When the reaction Al(CH3)3(g) → Al(CH3)2* + CH3* (dissociative adsorption; Al(CH3)2 goes to the As atom and CH3 to the Ga atom) at two bonded surface atoms (bare Ga and bare As) on clean GaAs(110) (1.35 nm² cell) is calculated with r2SCAN+rVV10, the d(Al-As) of the new bond, product is 2.44 Å and the d(C-Ga) of the new bond, product is 1.97 Å.